DFT results

CH₃C(C)CH₃* → CH₃C(C)CH₂* + H* on Al/Ru-terminated RuAl(110) / harmonic transition-state theory on optB88-vdW//rev-vdW-DF2 (remark: the same calculation in rev-vdW-DF2 missed its lab check on barriers) / log10 of the rate constant of the forward reaction in s⁻¹ at 200 °C: 5.8 / log10 of the rate constant of the forward reaction in s⁻¹ at 300 °C: 6.9 / log10 of the rate constant of the forward reaction in s⁻¹ at 400 °C: 7.7 / log10 of the reverse rate coefficient in s⁻¹ per surface site at 300 °C, for unit coverages of the reacting species: 4.7
breakdown of HCOOH* into HCO* and OH* on an Ru(0001) surface carrying a preadsorbed O layer of 5.9 atoms per nm², supercell area of 1.02 nm² / harmonic transition-state theory on r2SCAN+rVV10//rev-vdW-DF2 (remark: the same calculation in rev-vdW-DF2 missed its lab check on clean surfaces' barriers; the barrier may be too high, as the path starts above the reactants' lowest state) / log10 of the rate constant of the forward reaction in s⁻¹ at 200 °C: 3.2 / log10 of the rate constant of the forward reaction in s⁻¹ at 300 °C: 4.8 / log10 of the rate constant of the forward reaction in s⁻¹ at 400 °C: 5.9 / log10 of the reverse rate coefficient in s⁻¹ per surface site at 300 °C, for unit coverages of the reacting species: 5.3
the reaction Mo(PhMe)2* → Mo(cyclo[C(CH2)CHCHCHCHCH])(PhMe)* + H* on Mo(110) precovered with 9.1 O per nm², 1.75 nm² cell / harmonic transition-state theory on r2SCAN+rVV10//rev-vdW-DF2 (remark: the same calculation in rev-vdW-DF2 missed its lab check on clean surfaces' barriers; includes a transfer of charge that depends on the cell, and is probably overstated; the barrier may be too high, as the path starts above the reactants' lowest state; the layer rearranges into a higher form than its reference, and a lower one may exist) / log10 of the rate constant of the forward reaction in s⁻¹ at 200 °C: 1.7 / log10 of the rate constant of the forward reaction in s⁻¹ at 300 °C: 3.6 / log10 of the rate constant of the forward reaction in s⁻¹ at 400 °C: 5.0
N₂H₄(ads) → NH₂NH(ads) + H(ads) on Ir(111) at a PF₃ precoverage of 2.9 nm⁻², supercell area of 1.03 nm² / harmonic transition-state theory on RPBE//rev-vdW-DF2 / log10 of the rate constant of the forward reaction in s⁻¹ at 200 °C: 5.6 / log10 of the rate constant of the forward reaction in s⁻¹ at 300 °C: 6.8 / log10 of the rate constant of the forward reaction in s⁻¹ at 400 °C: 7.7 / log10 of the reverse rate coefficient in s⁻¹ per surface site at 300 °C, for unit coverages of the reacting species: 5.3
reaction Rh(C2H4)2(Cp)* → Rh(C2H4)2* + (Cp)* on Rh(111) precovered with 5.1 H per nm², supercell area of 1.57 nm² / harmonic transition-state theory on RPBE//rev-vdW-DF2 (remark: the path may rise further; only an estimate, as no saddle converged; may be too fast, as any rise to the separated fragments isn't counted; the reactant is unbound in this method, so this means little) / log10 of the rate constant of the forward reaction in s⁻¹ at 200 °C: 2.9 / log10 of the rate constant of the forward reaction in s⁻¹ at 300 °C: 4.6 / log10 of the rate constant of the forward reaction in s⁻¹ at 400 °C: 5.8
elementary step AlCl₂* + NiCl₂* → AlCl₃* + NiCl* on Al-terminated NiAl(100) / harmonic transition-state theory on RPBE//rev-vdW-DF2 (remark: the saddle has no imaginary mode on a rigid slab; the saddle is only one stage's, and another may be higher; DFT didn't follow the whole path) / log10 of the forward rate constant in s⁻¹ at 200 °C, per site at unit coverages: 8.2 / log10 of the forward rate constant in s⁻¹ at 300 °C, per site at unit coverages: 8.9 / log10 of the forward rate constant in s⁻¹ at 400 °C, per site at unit coverages: 9.5 / log10 of the reverse rate coefficient in s⁻¹ per surface site at 300 °C, for unit coverages of the reacting species: 7.8
the reaction NiCp2* → Ni(Cp)* + (Cp)* on Ni/Si-terminated NiSi(111) precovered with 5.2 Cl per nm², 1.54 nm² cell / harmonic transition-state theory on optB88-vdW//rev-vdW-DF2 (remark: the same calculation in rev-vdW-DF2 missed its lab check on clean surfaces' barriers; the layer rearranges into a higher form than its reference, and a lower one may exist; the search may have missed a lower arrangement of the layer; DFT didn't follow the whole path; may be too fast, as any rise to the separated fragments isn't counted) / log10 of the rate constant of the forward reaction in s⁻¹ at 200 °C: -2.6 / log10 of the rate constant of the forward reaction in s⁻¹ at 300 °C: 0.0 / log10 of the rate constant of the forward reaction in s⁻¹ at 400 °C: 1.9